Task: estimate the HISS result for Te on O's site in alpha-Al2O3 [R-3c] (net spin 1 μB at charge +5 and 0 μB at charge +4, in a metastable form at charge +4) (remark: it has rearranged away from the named sites; an unsure charge correction).
Answer: offset ΔQ of the potential energy curve minima for charge states +5 and +4 2.47 amu^½ Å and maximum displacement of any atom between the q = +5 and q = +4 geometries 0.16 Å

Task: estimate the DFT-HSE06 result for the P_Si–V_Si complex in 4H-SiC (one Si(h) and one Si(k) site, total magnetic moment 2 μB in charge state +1 and 3 μB in charge state 0, metastable configuration for charge +1) (remark: the same atoms are lower as another defect; may be a broken-symmetry spin state; the spin is unsure).
Answer: offset ΔQ of the potential energy curve minima for charge states +1 and 0 0.74 amu^½ Å and maximum displacement of any atom between the q = +1 and q = 0 geometries 0.11 Å